Computed values

Formula & Symmetry & Theory & Result \\
\hline
CaSi$_{2}$H$_{4}$I$_{2}$ & C2/m & G0W0 with spin-orbit coupling & computed energy gap 4.40 eV \\
TlLuF$_{6}$ & R$\bar{3}$ & r²SCAN & atomic volume 17.1 Å^3/atom \\